First-principles data

According to PBE+D3, SnSi5C6 in P3m1 has an average electron effective mass of 0.47 m₀. At the DFT (PBEsol) level, LiBiTiSnO6 in R3 (+2.25% uniaxial strain along [11-20]) shows an average electron effective mass of 2.05 m₀.